{"compound": "alpha-aluminum oxide", "space_group": "R-3c", "system": "Ga(Al)-C(Al) associate, charge +3, spin 1, about C1 symmetry, nucleus: Al with 6 O at 1.82 to 1.99 Å, 1.88 Å from the atom with the most spin", "method": "PBEsol on HSE06 geometries", "aluminum-27 nuclear quadrupole coupling eQV_zz/h [MHz]": -2.30, "local spin population from Voronoi analysis [electrons]": -0.005}
{"compound": "wurtzite aluminum nitride", "space_group": "P6_3mc", "system": "Hf(Al)-Ca(Al) associate, charge -1, spin 1/2, about C1 symmetry, nucleus: Al with 4 N at 1.89 to 1.92 Å, 2.99 Å from the atom with the most spin", "method": "hybrid DFT (HSE06)", "aluminum-27 nuclear quadrupole coupling eQV_zz/h [MHz]": -1.84, "asymmetry of the EFG tensor": 0.71, "local spin population from Voronoi analysis [electrons]": 0.111, "site-projected net spin of s character (PAW sphere) [electrons]": 0.002, "PAW-sphere p spin population of the atom [electrons]": 0.013, "d-projected spin magnetization within the atom's PAW sphere [electrons]": 0.011}